First-principles data

K2Sn3O7 (Pnma); DFT-HSE06; theoretical minimum direct energy gap: 3.58 eV; theoretical band gap with SOC: 3.58 eV
SrLaMgHfO5F (P21), (112) surface; DFT-r2SCAN; surface formation energy: 1.28 J/m²
Sr<sub>4</sub>O<sub>3</sub>(O<sub>2</sub>) (P4/mmm), (1 1 2) face; DFT-r2SCAN; surface formation energy: 0.78 J/m²
ordered AgIn<sub>0.2</sub>Ga<sub>4.8</sub>Se<sub>8</sub> (P1); r2SCAN+rVV10; net spin moment: 0.00 μB/atom
K4MgO3 (Cc); r2SCAN+rVV10; theoretical electronic band gap: 2.29 eV
Tl2InAlP4 (I-4), (101) surface; r2SCAN+rVV10 (remark: may be polar); surface formation energy: 0.96 J/m²
Pd-Bi compound PdBi<sub>2</sub> (Pnnm), (1 0 1) face; DFT-r2SCAN; workfunction: 4.30 eV
cobalt aluminum phosphide Co<sub>2</sub>AlP (P4/mmm); DFT-r2SCAN; V/N: 13.4 Å^3/atom